PBE0 gives AsO8VY2 (space group I-4m2) (remark: doubtful: it includes the strain energy of another functional's geometry) an energy of mixing from YVO4 and YAsO4 in the I41/amd structure of -0.233 meV/atom.